At the MACE-MPA-0 (machine-learned potential) level, Ca4Rh2Au2CN (I4/mmm) shows a lowest optical phonon at the zone centre (negative if imaginary) of 15.15 cm⁻¹.
At the MACE-MPA-0 (machine-learned potential) level, Fe3Co2Mn (P-3m1) shows a bulk modulus of 167 GPa.
According to HSE06, NaAlSiS4 (I-4) (fixed AgAlSiS4 cell) has a mean distance to the nearest neighbour of 2.209 Å and a mean distance from the Na site to its 4 nearest neighbours of 2.628 Å.
According to GFN1-xTB (tight binding), GeSi8C (R3m) (-3% axial strain in the [11-20] direction) (remark: doubtful: this method may have relaxed the cell to another structure than the given one) has a density of states within about 0.2 eV of the Fermi level of 0.074 states/eV per atom, an energy relative to the unstrained cell of -9.176 meV/atom and a uniaxial stress, positive in tension of -1.065 GPa.